DFT results

1. TiMoC(110) surface (I4<sub>1</sub>md), 6.0 Å thin film: r2SCAN ⟨d<sub>NN</sub>⟩ 2.028 Å, film thickness measured between the outermost atomic centers 4.402 Å, minimum atomic pair distance r<sub>min</sub> 1.946 Å
2. Mn<sub>5</sub>Fe<sub>2</sub>(001) surface (C2/c), 9.4 Å thin film: PBEsol (remark: doubtful) ⟨d<sub>NN</sub>⟩ 2.356 Å, film thickness measured between the outermost atomic centers 8.807 Å, minimum atomic pair distance r<sub>min</sub> 2.330 Å
3. SrZrPI(11-20) surface (R3m), 8.1 Å thin film: r2SCAN ⟨d<sub>NN</sub>⟩ 2.737 Å, film thickness measured between the outermost atomic centers 7.107 Å, minimum atomic pair distance r<sub>min</sub> 2.487 Å
4. Ta<sub>4</sub>Mo(0001) surface (R-3m), 9.4 Å thin film: r2SCAN ⟨d<sub>NN</sub>⟩ 2.688 Å, film thickness measured between the outermost atomic centers 8.008 Å, minimum atomic pair distance r<sub>min</sub> 2.597 Å
5. B35 FeGe(10-11) surface, 7.7 Å thin film: PBEsol ⟨d<sub>NN</sub>⟩ 2.353 Å, film thickness measured between the outermost atomic centers 7.797 Å, minimum atomic pair distance r<sub>min</sub> 2.308 Å
6. Sc2Se3 (Fddd), (001) surface, 5.7 Å film: HSE06 ⟨d<sub>NN</sub>⟩ 2.601 Å, film thickness measured between the outermost atomic centers 3.839 Å, minimum atomic pair distance r<sub>min</sub> 2.559 Å
7. Sr<sub>6</sub>MgAg(100) surface (I4/mmm), 11.4 Å thin film: r2SCAN ⟨d<sub>NN</sub>⟩ 3.574 Å, film thickness measured between the outermost atomic centers 8.875 Å, minimum atomic pair distance r<sub>min</sub> 3.182 Å
8. La<sub>2</sub>CoSi(11-20) surface (R3m), 10.1 Å thin film: r2SCAN ⟨d<sub>NN</sub>⟩ 2.538 Å, film thickness measured between the outermost atomic centers 8.559 Å, minimum atomic pair distance r<sub>min</sub> 2.267 Å
9. Nb6Ni7 (R-3m), (10-11) surface, 12.4 Å film: r2SCAN ⟨d<sub>NN</sub>⟩ 2.505 Å, film thickness measured between the outermost atomic centers 11.68 Å, minimum atomic pair distance r<sub>min</sub> 2.379 Å
10. YSc<sub>4</sub>Pd<sub>5</sub>(101) surface (P4/mmm), 13.0 Å thin film: r2SCAN ⟨d<sub>NN</sub>⟩ 2.766 Å, film thickness measured between the outermost atomic centers 12.01 Å, minimum atomic pair distance r<sub>min</sub> 2.660 Å
11. (11-20) MgLaSc2Pd4 surface (R-3m, #166), 4.6 Å film: r2SCAN ⟨d<sub>NN</sub>⟩ 2.619 Å, film thickness measured between the outermost atomic centers 3.289 Å, minimum atomic pair distance r<sub>min</sub> 2.525 Å
12. YPtPdIn(110) surface (F-43m), 11.8 Å thin film: r2SCAN ⟨d<sub>NN</sub>⟩ 2.836 Å, film thickness measured between the outermost atomic centers 9.734 Å, minimum atomic pair distance r<sub>min</sub> 2.764 Å
13. In<sub>2</sub>Ga<sub>2</sub>AsSb<sub>3</sub>(11-20) surface (P3m1), 11.0 Å thin film: r2SCAN ⟨d<sub>NN</sub>⟩ 2.639 Å, film thickness measured between the outermost atomic centers 9.836 Å, minimum atomic pair distance r<sub>min</sub> 2.436 Å
14. SrPSe3 (P21/c), (100) surface, 11.5 Å film: PBEsol ⟨d<sub>NN</sub>⟩ 2.369 Å, film thickness measured between the outermost atomic centers 9.475 Å, minimum atomic pair distance r<sub>min</sub> 2.166 Å
15. Au<sub>2</sub>Ag<sub>3</sub>(001) surface (C2/m), 13.6 Å thin film: r2SCAN ⟨d<sub>NN</sub>⟩ 2.838 Å, film thickness measured between the outermost atomic centers 12.51 Å, minimum atomic pair distance r<sub>min</sub> 2.784 Å
16. PtCu2 (I41/amd), (001) surface, 11.1 Å film: r2SCAN ⟨d<sub>NN</sub>⟩ 2.582 Å, film thickness measured between the outermost atomic centers 9.196 Å, minimum atomic pair distance r<sub>min</sub> 2.566 Å